[r2SCAN meta-GGA] GdNi4Si (space group Cmmm): formation enthalpy = -0.56 eV/atom
[r2SCAN+rVV10] TlCuPaTe3 (space group Cmcm): cell volume per atom = 31.1 Å^3/atom
[r2SCAN+rVV10 shifted to the HSE06 gap] C18H20CuN2O10S2 (space group P-1): refractive index for 589 nm light polarised at an angle of 31° to the b-axis = 1.52, 589 nm index of refraction with vibration direction approximately normal to (100) = 1.83, refractive index at 589 nm at 17° to the c axis = 1.89
[r2SCAN meta-GGA] In6WO12 (space group R-3): K/G = 2.50, longitudinal elastic wave velocity (v_l) = 5.95 km s⁻¹, S-wave velocity V_S = 3.04 km s⁻¹, average elastic wave velocity v_m = 3.40 km s⁻¹, Debye temperature T_D = 438 K, minimum lattice thermal conductivity = 1.3 W m⁻¹ K⁻¹
[r2SCAN meta-GGA] La2MgCo (space group C2/m): average Bader volume of La = 31.2 Å³, average Bader volume of Mg = 26.3 Å³, average Bader volume of Co = 22.6 Å³
[r2SCAN meta-GGA] Ba2Pd4SnAs3 (space group P-4m2): computed energy band gap = 0.00 eV
[r2SCAN meta-GGA] ZrB12H12 (space group C2/c): cell volume per atom = 9.6 Å^3/atom
[r2SCAN + SOC] GdScV2O8 (space group I-4m2): spin magnetisation = 0.53 T
[r2SCAN meta-GGA] SrMgPdZn (space group R3m): mean net atomic charge of Sr from Bader analysis = 1.35 e, mean net atomic charge of Mg from Bader analysis = 1.41 e, mean net atomic charge of Pd from Bader analysis = -1.95 e, mean net atomic charge of Zn from Bader analysis = -0.80 e
[r2SCAN+U] V2O3 (space group P-1): V 3d electron count per atom (filled states) = 3.1, centre of gravity of the occupied V 3d states with respect to the top of the valence band = -2.57 eV, O 2p electron count per atom (filled states) = 5.0, centre of gravity of the occupied O 2p states with respect to the top of the valence band = -4.71 eV
[r2SCAN meta-GGA] LuNi2Be3 (space group P6/mmm): CIELAB lightness = 78, a* value = 0.00, CIE b* = 6, CIELAB chroma C* = 6
[r2SCAN meta-GGA] RuRh2Al8 (space group Immm): absorption cross section per unit volume of a small sphere in water from 400 to 700 nm = 9.0 μm²/μm³, absorption cross section per unit volume of a small sphere in water from 700 to 1350 nm = 6.7 μm²/μm³
[r2SCAN meta-GGA] Ag4S2F (space group Cmcm): mean imaginary part of the interband dielectric function from 800 to 2500 nm = 6.0
[r2SCAN meta-GGA] Na3AlH6 (space group P21/c): B_0 = 33 GPa
[r2SCAN+rVV10] Rb2CuHCl6 (space group I4/mmm): energy above the convex hull = 3 meV/atom, atomisation energy per atom = 2.95 eV/atom, crystal density = 3.09 g/cc
[r2SCAN meta-GGA] LiZnPS4 (space group I-4): EFG tensor eigenvalue V_zz for Li = 0.057 ×10²¹ V/m², electric field gradient asymmetry η at the lithium nucleus = 0.00, magnitude of the Li quadrupole coupling constant = 0.055 MHz, highest zero-field quadrupole resonance frequency of the Li nuclei = 0.028 MHz, EFG tensor eigenvalue V_zz for Zn = 1.38 ×10²¹ V/m², electric field gradient asymmetry η at the zinc nucleus = 0.00